Computed values

Formula	Space group	Case	Theory	Substitution energy [eV]
Fe8CrNb3	Cm	Ru_Fe (site 1 of 4), 1/24 substitution	PET-OMat-S (machine-learned potential)	0.14
Cd3S2Se	Fdd2	Sb_Se, 1/4 substitution	SevenNet-0 (machine-learned potential)	1.47
LaSbO4	C2/c	Ba_La, 1/8 substitution	SevenNet-l3i5 (machine-learned potential)	3.63
MoSTe	Pnma	N_S, 1/8 substitution	rVV10	1.49